Calculated properties

When intermetallic MnNiZn6 in I4/mmm (P = 6 GPa) is calculated with LDA, the mean density of states in a window of roughly ±0.4 eV centred on EF is 0.399 states/eV per atom and the highest spin moment of any atom is 2.169 μB.

We ran GGA-PBEsol on Ti3HfC3 (titanium hafnium carbide) in Cmcm and found that its mean density of states in a window of roughly ±0.4 eV centred on EF is 0.397 states/eV per atom, its GH is 141.3 GPa, its Young's modulus E in the Hill approximation is 347.1 GPa, its Poisson's ratio from the Hill-averaged bulk and shear moduli is 0.228, its polycrystalline longitudinal elastic wave velocity vl is 7.478 km s⁻¹ and its transverse acoustic velocity vT in polycrystalline form is 4.437 km s⁻¹.

When intermetallic Ti2MoRh in P4/mmm (P4/mmm-type order, 33% pairs of dissimilar atoms) is calculated with GGA-PBEsol, the mean density of states in a window of roughly ±0.4 eV centred on EF is 0.778 states/eV per atom and the E − E(Fm-3m ordering) is 7.803 meV/atom.

When intermetallic CrAu3 in P63/mmc (90° spiral spin structure) is calculated with optB86b-vdW, the mean density of states in a window of roughly ±0.4 eV centred on EF is 0.467 states/eV per atom, the highest spin moment of any atom is 3.702 μB and the ΔE relative to the FM-initialised state is -76.52 meV per Cr atom.

We ran MGGAC on Y3GaSe2 (yttrium gallium selenide) in C2/c and found that its mean density of states in a window of roughly ±0.4 eV centred on EF is 0.276 states/eV per atom.

When UNi2Ge2 (uranium nickel germanide) in I4/mmm is calculated with HSE, the mean density of states in a window of roughly ±0.4 eV centred on EF is 0.359 states/eV per atom and the highest spin moment of any atom is 2.307 μB.

When CuAg3V4O12 (copper silver vanadium oxide) in Immm (ε_biax = -3% in the (001) plane) is calculated with r²SCAN (remark: doubtful: the average over energy may be far from the value at the Fermi level itself, and can even change the other way), the mean density of states in a window of roughly ±0.4 eV centred on EF is 0.310 states/eV per atom.

When Ba3Sc2HfO9 (barium scandium hafnium oxide) in P-3m1 is calculated with LAK, the mean density of states in a window of roughly ±0.4 eV centred on EF is 0.802 states/eV per atom.